Computed values

We ran ωB97M-V/SMD//B3LYP-D4 on the second transition state in the aqueous cleavage of the Si-O bond of Si(NHSiH3)(OSiH3)(OH)-OSiH3 (a cluster model of silicon oxynitride) by HF with H3O⁺ (3 further explicit waters, etchant at 1 mol/L, its parts already together, associative path; at this point: Si-O breaks and H transfer) and found that its WBI of the Si–O bond to the leaving group is 0.18, its IAO-derived charge of the silicon center is 1.94 e and its q_IAO(leaving O) is -0.88 e. When the second activated complex formed as water breaks the Si–O bond of Si(OSiH₃)₃-OH (a cluster mimicking SiO₂) in an aqueous medium (3 further explicit waters, in pure water, associative path; at this point: H transfer) is calculated with ωB97M-V/SMD//B3LYP-D4, the WBI of the Si–O bond to the leaving group is 0.71, the IAO-derived charge of the silicon center is 1.87 e and the q_IAO(leaving O) is -0.90 e. We ran ωB97M-V/SMD//B3LYP-D4 on the second transition state in the aqueous cleavage of the Si-O bond of SiF-O at a corner of the cube Si8O12, whose other corners bear H (a cluster model of SiO2) by water (3 further explicit waters, in pure water, associative path; at this point: H transfer) and found that its WBI of the Si–O bond to the leaving group is 0.70, its IAO-derived charge of the silicon center is 1.90 e and its q_IAO(leaving O) is -1.01 e. When the second transition state in the aqueous cleavage of the Si-O bond of Si(OH)3-OAl(OH)3⁻ (a cluster model of a silicate of Al) by F⁻ (3 further explicit waters, etchant at 1 mol/L, associative path; at this point: Si-O breaks and 2 H transfers) is calculated with ωB97M-V/SMD//B3LYP-D4 (remark: continuum solvation is poor at so high a charge), the WBI of the Si–O bond to the leaving group is 0.23, the IAO-derived charge of the silicon center is 1.92 e and the q_IAO(leaving O) is -0.95 e. We ran ωB97M-V/SMD//B3LYP-D4 on the intermediate in the aqueous cleavage of the Si-O bond of Si(OSiH3)2(SiH3)-OSiH3 (a cluster model of silicon's native oxide) by OH⁻ (3 further explicit waters, etchant at 1 mol/L, associative path; at this point: adduct) and found that its WBI of the Si–O bond to the leaving group is 0.49, its IAO-derived charge of the silicon center is 1.51 e and its q_IAO(leaving O) is -1.01 e. When the first intermediate in the aqueous cleavage of the Si-O bond of SiF3-OSiH3 (a cluster model of SiO2) by water (helped by H2PO4⁻) (3 further explicit waters, etchant at 1 mol/L, associative path; at this point: adduct) is calculated with ωB97M-V/SMD//B3LYP-D4, the WBI of the Si–O bond to the leaving group is 0.70, the IAO-derived charge of the silicon center is 2.02 e and the q_IAO(leaving O) is -1.02 e. When the first transition state in the aqueous cleavage of the Si-O bond of SiF3-OSi(OH)3 (a cluster model of SiO2) by F⁻ with NH4⁺ (3 further explicit waters, etchant at 1 mol/L, its parts already together, associative path; at this point: Si-F forms) is calculated with ωB97M-V/SMD//B3LYP-D4, the WBI of the Si–O bond to the leaving group is 0.79, the IAO-derived charge of the silicon center is 2.11 e, the q_IAO(leaving O) is -1.02 e and the Wiberg bond index of the forming Si–F bond is 0.11. We ran ωB97M-V/SMD//B3LYP-D4 on the intermediate in the aqueous cleavage of the Si-O bond of Si(OH)2F-OSiH3 (a cluster model of SiO2) by water (helped by NH3) (3 further explicit waters, etchant at 1 mol/L, associative path; at this point: adduct) and found that its WBI of the Si–O bond to the leaving group is 0.56, its IAO-derived charge of the silicon center is 1.90 e and its q_IAO(leaving O) is -1.05 e. When the second intermediate in the aqueous cleavage of the Si-O bond of Si(OH)3-OH by H2SO4 (3 further explicit waters, etchant at 1 mol/L, its parts already together, associative path; at this point: adduct) is calculated with ωB97M-V/SMD//B3LYP-D4, the WBI of the Si–O bond to the leaving group is 0.37, the IAO-derived charge of the silicon center is 1.88 e and the q_IAO(leaving O) is -0.68 e. When the third intermediate in the aqueous cleavage of the Si-O bond of SiF3-OSi(OH)3 (a cluster model of SiO2) by F⁻ with NH4⁺ (3 further explicit waters, etchant at 1 mol/L, its parts already together, associative path; at this point: adduct) is calculated with ωB97M-V/SMD//B3LYP-D4, the WBI of the Si–O bond to the leaving group is 0.47, the IAO-derived charge of the silicon center is 1.95 e and the q_IAO(leaving O) is -0.98 e. We ran ωB97M-V/SMD//B3LYP-D4 on the first intermediate in the aqueous cleavage of the Si-O bond of Si(OSiH3)2F-OSiH3 (a cluster model of SiO2) by water (3 further explicit waters, in pure water, associative path; at this point: adduct) and found that its WBI of the Si–O bond to the leaving group is 0.70, its IAO-derived charge of the silicon center is 1.91 e and its q_IAO(leaving O) is -1.02 e. When the second transition state in the aqueous cleavage of the Si-O bond of SiH(OH)2-OSiH3 (a cluster model of hydrogen silsesquioxane) by HF (3 further explicit waters, etchant at 1 mol/L, associative path; at this point: H transfer) is calculated with ωB97M-V/SMD//B3LYP-D4, the WBI of the Si–O bond to the leaving group is 0.44, the IAO-derived charge of the silicon center is 1.68 e and the q_IAO(leaving O) is -0.94 e. We ran ωB97M-V/SMD//B3LYP-D4 on the first transition state in the aqueous cleavage of the Si-O bond of SiH(OH)2-OSiH3 (a cluster model of hydrogen silsesquioxane) by HF with H3O⁺ (3 further explicit waters, etchant at 1 mol/L, its parts already together, associative path; at this point: Si-F forms and H transfer) and found that its WBI of the Si–O bond to the leaving group is 0.66, its IAO-derived charge of the silicon center is 1.67 e, its q_IAO(leaving O) is -1.03 e and its Wiberg bond index of the forming Si–F bond is 0.20. When the third transition state in the aqueous cleavage of the Si-O bond of SiF3-OB(OH)2 (a cluster model of borosilicate glass) by HF with H3O⁺ (3 further explicit waters, etchant at 1 mol/L, its parts already together, associative path; at this point: Si-O breaks) is calculated with ωB97M-V/SMD//B3LYP-D4, the WBI of the Si–O bond to the leaving group is 0.04, the IAO-derived charge of the silicon center is 2.09 e and the q_IAO(leaving O) is -0.74 e. When the intermediate in the aqueous cleavage of the Si-O bond of Si(OH)3-OZr(OH)3 (a cluster model of a silicate of Zr) by HF (3 further explicit waters, etchant at 1 mol/L, associative path; at this point: adduct) is calculated with ωB97M-V/SMD//B3LYP-D4, the WBI of the Si–O bond to the leaving group is 0.46, the IAO-derived charge of the silicon center is 1.91 e, the q_IAO(leaving O) is -0.84 e and the Wiberg bond index (WBI) for the new Si-F bond is 0.50. We ran ωB97M-V/SMD//B3LYP-D4 on the intermediate species in Si–O bond rupture via HF attack on Si(OH)₃-OSiF₃ (a molecular model of SiO₂) in aqueous medium (3 further explicit waters, etchant at 1 mol/L, associative path; at this point: adduct) and found that its WBI of the Si–O bond to the leaving group is 0.49, its IAO-derived charge of the silicon center is 1.92 e, its q_IAO(leaving O) is -1.04 e and its Wiberg bond index (WBI) for the new Si-F bond is 0.49. We ran ωB97M-V/SMD//B3LYP-D4 on the first intermediate in the aqueous cleavage of the Si-O bond of Si(OH)2-O in the ring Si(OH)2O(Si(OH)2O)3 (a cluster model of SiO2) by HF (3 further explicit waters, etchant at 1 mol/L, associative path; at this point: adduct) and found that its WBI of the Si–O bond to the leaving group is 0.68, its IAO-derived charge of the silicon center is 1.94 e, its q_IAO(leaving O) is -1.02 e and its Wiberg bond index (WBI) for the new Si-F bond is 0.50. When the second transition state in the aqueous cleavage of the Si-O bond of Si(OH)3-OGe(OH)3 (a cluster model of SiGe's oxide) by water (helped by H3PO4) (3 further explicit waters, etchant at 1 mol/L, associative path; at this point: 2 H transfers) is calculated with ωB97M-V/SMD//B3LYP-D4, the WBI of the Si–O bond to the leaving group is 0.50, the IAO-derived charge of the silicon center is 1.86 e and the q_IAO(leaving O) is -0.94 e. We ran ωB97M-V/SMD//B3LYP-D4 on the second intermediate in the aqueous cleavage of the Si-O bond of Si(OH)3-OPO(OH)2 (a cluster model of phosphosilicate glass) by acid hydrolysis with H3O⁺ (3 further explicit waters, etchant at 1 mol/L, associative path; at this point: adduct) and found that its WBI of the Si–O bond to the leaving group is 0.47, its IAO-derived charge of the silicon center is 1.89 e and its q_IAO(leaving O) is -0.98 e. When the first intermediate in the aqueous cleavage of the Si-O bond of Si(OH)3-OPO(OH)2 (a cluster model of phosphosilicate glass) by acid hydrolysis with H3O⁺ (3 further explicit waters, etchant at 1 mol/L, associative path; at this point: adduct) is calculated with ωB97M-V/SMD//B3LYP-D4, the WBI of the Si–O bond to the leaving group is 0.55, the IAO-derived charge of the silicon center is 1.90 e and the q_IAO(leaving O) is -0.97 e. We ran ωB97M-V/SMD//B3LYP-D4 on the second intermediate in the aqueous cleavage of the Si-O bond of Si(C3H7)(OH)2-OSiH3 (a cluster model of a low-k film or a silane's monolayer) by HF (3 further explicit waters, etchant at 1 mol/L, associative path; at this point: adduct) and found that its WBI of the Si–O bond to the leaving group is 0.31, its IAO-derived charge of the silicon center is 1.83 e, its q_IAO(leaving O) is -0.85 e and its Wiberg bond index (WBI) for the new Si-F bond is 0.52. We ran ωB97M-V/SMD//B3LYP-D4 on the first transition state in the aqueous cleavage of the Si-O bond of Si(OSiH3)2(CH3)-OSiH3 (a cluster model of a low-k organosilicate) by HF with HCl (3 further explicit waters, etchant at 1 mol/L, its parts already together, associative path; at this point: Si-F forms and 3 H transfers) and found that its WBI of the Si–O bond to the leaving group is 0.72, its IAO-derived charge of the silicon center is 1.79 e, its q_IAO(leaving O) is -1.00 e and its Wiberg bond index of the forming Si–F bond is 0.24. When TS1 (aqueous Si–O cleavage by H₂PO₄⁻, Si(OH)₃-OSi(OH)₃ cluster model of SiO₂) (3 further explicit waters, etchant at 1 mol/L, associative path; at this point: Si-O forms) is calculated with ωB97M-V/SMD//B3LYP-D4, the WBI of the Si–O bond to the leaving group is 0.69, the IAO-derived charge of the silicon center is 1.91 e, the q_IAO(leaving O) is -1.02 e and the Wiberg bond index of the forming Si–O bond is 0.25. When the SiO₂ cluster model Si(OH)₃-OSi(OH)F₂ at the first transition state of its H₃PO₄-facilitated Si–O hydrolysis in water (3 further explicit waters, etchant at 1 mol/L, associative path; at this point: Si-O forms) is calculated with ωB97M-V/SMD//B3LYP-D4, the WBI of the Si–O bond to the leaving group is 0.60, the IAO-derived charge of the silicon center is 1.91 e, the q_IAO(leaving O) is -1.03 e and the Wiberg bond index of the forming Si–O bond is 0.24.